Calculated properties

[HSE06//r²SCAN+rVV10] diamond(111), with one H on each top C atom, after replacing 13.7 H per nm² by Cl, reaction H(surface) + HCl(g) → Cl(surface) + H2(g), periodic surface cell, 0.88 nm² in area (remark: r2SCAN+rVV10 missed its lab check on metals; this coverage is unstable against its neighbours, or a lower structure was missed): mean energy change of the reaction on going from zero to this coverage = 2.45 eV, coverage-averaged reaction energy, 9.1 nm⁻² → this coverage = 4.15 eV